DFT results

* diamond cubic silicon (space group Fd-3m, #227), C-Zn pair (C_i–Zn_Si), spin magnetic moments of 0 and 1 μB in charge states 0 and -1, respectively, metastable in charge state -1: HISS (remark: it has rearranged away from the named sites; the same atoms are lower as another defect; one charge would lose its carrier to a band; this method missed its lab check) (0/-1) thermodynamic transition level above the valence band edge 1.46 eV, (0/-1) thermodynamic transition level below the conduction band edge -0.04 eV
* the aqueous oxidation of the In-P bond of In(OH)2(H2O)-PH2 (a cluster model of InP) by H2O2, 2 further explicit waters, etchant at 1 mol/L, multistep oxidation: ωB97M-V/SMD//B3LYP-D4 (remark: this method missed its lab check; includes the metal's uptake of water; the metal may hold too few waters) ΔG(separated reactants → reactant complex) at 25 °C -11.5 kJ/mol, G_rel(INT1), separated-reactant reference, intact bond and no new group other than water on the metal after the oxidant splits, 25 °C -316.1 kJ/mol, Gibbs energy of the second intermediate relative to the separated reactants (with the bond whole and a new group other than water on the metal after the oxidant has split, 25 °C) -324.2 kJ/mol, Gibbs free energy of TS3 (2 H transfers) relative to the separated reactants at 25 °C -295.6 kJ/mol, Gibbs energy of the third intermediate relative to the separated reactants (with the bond whole and a new group other than water on the metal after the oxidant has split, 25 °C) -321.4 kJ/mol, G(TS4) − G(separated reactants) for In–O bond formation at 25 °C -310.1 kJ/mol
* bare (010) surface of α-MoO3, recoil ejection of O from the surface, O sitting 1.95 Å below the top atom, 2-fold coordinated to substrate Mo, one run after a 10.34 eV kick straight out along the normal, lateral cell area 1.29 nm², 0 K: r2SCAN molecular dynamics O kinetic energy perpendicular to the surface at 61.06 fs 0.56 eV, O kinetic energy perpendicular to the surface at 82.06 fs 0.42 eV, O kinetic energy perpendicular to the surface at 105.27 fs 0.41 eV, O kinetic energy perpendicular to the surface at 125.55 fs 0.43 eV, O kinetic energy perpendicular to the surface at 149.55 fs 0.43 eV
* monoclinic HfO2 (space group P21/c), W on Hf's site next to Y on Hf's site, charge 0, spin 1/2, about C1 symmetry: r2SCAN on HSE06 geometries total spin population on the Hf atoms 0.04 electrons, total spin population on the O atoms 0.22 electrons, total spin population on the W atoms 0.74 electrons, total spin population on the Y atoms 0.00 electrons
* Ti substituting for Al at the coincidence interface of Al3Sc(111) with two sheets of graphene, one solute atom per 0.87 nm², matched at 3:16 surface cells, rotated by 30°, graphene strained by 1.8% and 1.8%: rev-vdW-DF2 (remark: not checked against measurements; an idealized interface, with no sites tried inside the graphene) E_seg at the most stable segregation site, relative to a substitutional site in bulk Al3Sc (negative if bound) 0.07 eV
* gas-phase abstraction Ru(Me-amd)2(CO)2 + CH3 → Ru(CH3NC(CH2)NCH3)(Me-amd)(CO)2 + CH4, Me-amd: N,N'-dimethylacetamidinate: ωB97X-D3(BJ) entropy of activation at 298 K and 1 bar (doublet pathway, from separated reactants) -134.1 J/(mol K), ZPE contribution to ΔH‡ relative to the separated reactants on the doublet surface -2.5 kJ/mol
* tetragonal P4mm PbZr0.5Ti0.5O3(001) ferroelectric capacitor with Cu(001) electrodes under short-circuit boundary conditions, 16 cation planes thick, ending in (Zr,Ti)O2 below and PbO above, ordered alloy, fcc Cu strained to fit the film, single domain, polarized toward the top interface: PBEsol on r2SCAN+rVV10 geometries (remark: not checked against measurements) out-of-plane electric field in the film (negative when opposite to the polarization) -1.4 MV/cm
* pristine AlN(10-10), Hf atom (in C9H24HfN3; bonded to 3 N, and to 2 N of the surface) of reacted Hf(NEtMe)4 (split into C9H24HfN3 (on Al and N) and C3H8N (on Al)), coverage 0.59 × 10¹⁴ cm⁻²: PBEsol ΔSCF on r2SCAN+rVV10 geometries (remark: its lab check passed, but had no case like this; its calibration, in a metal, may not carry over; other products may be lower; less sure for a transition metal in a compound) BE(Hf 4f7/2) relative to E_vac of the surface prior to adsorption (single-line experimental calibration) 20.96 eV
* the aqueous cleavage of the Si-Si bond of SiF3-SiF3 (a cluster model of silicon) by OH⁻, 3 further explicit waters, etchant at 1 mol/L, associative path: LC-ωPBE-D3(BJ)/SMD//B3LYP-D4 (remark: this method missed its lab check; the change with temperature is unreliable) log10 k (Eyring, per bond, k in s⁻¹, 80 °C, 1 M etchant) 4.2
* amorphous indium gallium zinc oxide with an atomic ratio of In:Ga:Zn = 2:3:1, In atom (bonded to 6 O; 3.47 Å from the defect) at interstitial H (charge -1; as H on metal; nearest metals Ga at 1.6 Å, In at 2.0 Å, Zn at 3.0 Å, Ga at 3.1 Å and In at 3.5 Å): r2SCAN meta-GGA (remark: not checked against measurements; a learned potential made the glass; usually not the lowest form at this charge; includes a lasting rearrangement of the glass; without the cell's charged background, about 0.2 eV higher per unit of positive charge; with the core hole its sign may differ) initial-state indium 1s core-electron binding energy minus its mean value in the film without defects 0.10 eV, change in the atom's initial-state In 1s binding energy on introducing the defect -0.04 eV
* reactant complex of the gas-phase ligand exchange Hf(N(CH3)2)4 + AlH(CH3)2 → HfH(N(CH3)2)3 + Al(N(CH3)2)(CH3)2, calculated as a singlet: ωB97X-D3(BJ) r(Al–N) for the bond made in the reaction 1.95 Å, Mayer bond order of the new Al–N bond made by the reaction 0.53
* (2×2)-O/Ru(0001) (0.25 ML, hcp hollow), surface Ru atom (bonded to O and 9 Ru, and to Cl of the adsorbate; 1.1 Å below the adsorbate-free surface's top heavy atom; one of 2 alike) beside intact adsorbed WOCl4, coverage 0.99 × 10¹⁴ cm⁻²: r2SCAN on r2SCAN+rVV10 geometries (remark: at best metastable, as a reacted form is lower) net Bader charge of the ruthenium atom in the ground state 0.34 e, Q_Bader of Ru (final state, incl. core-hole charge) 0.01 e